{"compound": "melt-quenched amorphous HfLaOx (Hf:La = 62:38)", "method": "r2SCAN", "remark": "a learned potential made the glass", "static relative permittivity": 22.1}
{"compound": "amorphous Al61Mg17Ge14Si8 oxide", "method": "r2SCAN", "remark": "a learned potential made the glass", "static relative permittivity": 8.49}
{"compound": "melt-quenched amorphous SiAlBOx (Si:Al:B = 56:23:21)", "method": "r2SCAN+rVV10", "remark": "a learned potential made the glass", "density [g/cm^3]": 2.219, "Young's modulus E [GPa]": 59.2, "average cation coordination": 3.82, "average bond distance [Å]": 1.612, "formation energy [eV/atom]": -2.89}
{"compound": "melt-quenched amorphous In–Ge–As–Te (8 at.% In, 9 at.% Ge, 10 at.% As and 73 at.% Te)", "method": "r2SCAN+rVV10", "remark": "a learned potential made the glass", "density [g/cm^3]": 5.549, "Young's modulus E [GPa]": 18.8, "mean coordination number": 2.62, "average bond distance [Å]": 2.747, "formation energy [eV/atom]": 0.0143}
{"compound": "melt-quenched amorphous AlSiOx (Al:Si = 50:50)", "method": "HSE06", "remark": "a learned potential made the glass", "calculated band gap E_g including band-tail states [eV]": 5.66}
{"compound": "melt-quenched amorphous As–Se–S (5 at.% As, 80 at.% Se and 15 at.% S)", "method": "r2SCAN with HSE06's shift", "remark": "a learned potential made the glass", "RI at 1550 nm": 2.630}
{"compound": "melt-quenched amorphous Al-Si-Mg-B-O-N (cation ratio Al:Si:Mg:B = 35:26:23:16, N/(N+O) = 0.47)", "method": "r2SCAN", "remark": "a learned potential made the glass", "static relative permittivity": 8.14}
{"compound": "melt-quenched amorphous Ge–As–Se (35 at.% Ge, 17 at.% As and 48 at.% Se)", "method": "r2SCAN+rVV10", "remark": "a learned potential made the glass", "density [g/cm^3]": 4.572, "Young's modulus E [GPa]": 25.6, "mean coordination number": 2.86, "average bond distance [Å]": 2.435, "formation energy [eV/atom]": -0.108}
{"compound": "melt-quenched amorphous Si-B-Al-O-N (cation ratio Si:B:Al = 57:33:10, N/(N+O) = 0.16)", "method": "r2SCAN", "remark": "a learned potential made the glass", "static relative permittivity": 4.09}
{"compound": "melt-quenched amorphous Ge–Te–Se (19 at.% Ge, 46 at.% Te and 35 at.% Se)", "method": "r2SCAN+rVV10", "remark": "a learned potential made the glass", "density [g/cm^3]": 4.944, "Young's modulus E [GPa]": 17.1, "mean coordination number": 2.44, "average bond distance [Å]": 2.555, "formation energy [eV/atom]": -0.0389}
{"compound": "amorphous Sr37Al33Si30 oxide", "method": "r2SCAN with HSE06's shift", "remark": "a learned potential made the glass", "calculated Tauc-plot optical bandgap [eV]": 5.63, "RI at 633 nm": 1.629}
{"compound": "melt-quenched amorphous GeTeSe (atomic ratio Ge:Te:Se = 50:30:20)", "method": "r2SCAN+rVV10", "remark": "a learned potential made the glass", "density [g/cm^3]": 5.279, "Young's modulus E [GPa]": 30.9, "mean coordination number": 3.01, "average bond distance [Å]": 2.628, "formation energy [eV/atom]": -0.00734}
{"compound": "amorphous Ge32Se28Te21S19", "method": "r2SCAN+rVV10", "remark": "a learned potential made the glass", "density [g/cm^3]": 4.236, "Young's modulus E [GPa]": 18.3, "mean coordination number": 2.65, "average bond distance [Å]": 2.420, "formation energy [eV/atom]": -0.147}
{"compound": "melt-quenched amorphous Zr-Sr-Al-La-O-N (cation ratio Zr:Sr:Al:La = 45:33:17:5, N/(N+O) = 0.38)", "method": "r2SCAN with HSE06's shift", "remark": "a learned potential made the glass", "calculated Tauc-plot optical bandgap [eV]": 3.38, "RI at 633 nm": 2.170}
{"compound": "melt-quenched amorphous ZnInSnGaOx (Zn:In:Sn:Ga = 69:13:11:7)", "method": "r2SCAN", "remark": "a learned potential made the glass", "static relative permittivity": 14.3}
{"compound": "amorphous Ta63Ti29Sc8 oxide", "method": "r2SCAN", "remark": "a learned potential made the glass", "static relative permittivity": 21.1}